DFT results

Formula & Symmetry & System & Method & Remark & Result \\
\hline
tetragonal NbFeNi2 & I4/mmm, #139 & (100) surface, film 7.2 angstroms in thickness & PET-OMat-S (machine-learned potential) & - & surface energy 2.3 J/m2 \\
monoclinic CaHgO2 & C2/m, #12 & - & GGA-PBEsol & - & atomic volume 17 Å3/atom \\
triclinic Ca7Mg2SN5 & P1, #1 & dopants far apart & r2SCAN+D3(BJ) & doubtful: the cells may differ in a second way, such as a distortion that only some of them made, so their differences needn't come from the stated change & pair binding energy (negative = bound) 0.437 eV \\
Bi5SbS3Te6 & - & point defect Se_Te (site 2 of 6) in a sheet, on 1 of 12 sublattice sites & GGA-PBEsol & doubtful & conduction band minimum below the vacuum level 4.5 eV \\
rhombohedral Ti3TaC2N2 & R-3m, #166 & - & r²SCAN & - & density of states within about 0.4 eV of the Fermi energy 0.360 states/eV per atom \\
B20 NiSi & - & point defect C_Si, on 1 of 16 sublattice sites & r²SCAN & - & substitutional energy 3.6 eV \\
WMoO4 & C2/m & - & HSE & - & density of states within about 0.4 eV of the Fermi energy 0.114 states/eV per atom \\
MgCdHg4S6 & Cm & - & r²SCAN & - & shear sound speed (polycrystalline) 1.608 km s⁻¹; Debye characteristic temperature from elastic data 183.8 K \\
Fe2B & I4/mcm & Mo substituting for Fe, 1 in 16 & r²SCAN & doubtful: it includes the strain energy of another functional's geometry & substitutional energy 0.9 eV \\
Sc2C & P-3m1 & (11-20) surface, 11.5 Å film & SOGGA & - & WF 3.0 eV \\
orthorhombic MgCoAs & Pnma, #62 & point defect In_Mg, on 1 of 8 sublattice sites & GGA-PBEsol & - & density of states within about 0.4 eV of the Fermi energy 0.607 states/eV per atom; DOS spin polarization near EF 1.90 %; total spin magnetic moment of the cell 2.53 μB; highest spin moment of any atom 0.354 μB \\
La14InAl & P4/mmm & neutral In interstitial, 32-atom cell & GGA-PBEsol & - & density of states within about 0.4 eV of the Fermi energy 1.293 states/eV per atom \\
orthorhombic Cu4Sn3Bi & Pmm2, #25 & - & HSEsol & - & density of states within about 0.4 eV of the Fermi energy 0.306 states/eV per atom \\
orthorhombic Pt2Al & Pnma, #62 & point defect Zn_Al, on 1 of 8 sublattice sites & N12 & - & density of states within about 0.4 eV of the Fermi energy 0.366 states/eV per atom \\
alpha-Y2NCl3 & - & point defect V_Cl^{×} (8-fold site), 24-atom supercell & DFT-LDA & doubtful & total spin magnetic moment of the cell 0.111 μB; highest spin moment of any atom 0.035 μB \\
YTi2Co3 & P4/mmm & (110) surface, 4.2 Å film & HSE & - & calculated energy band gap 0.0 eV \\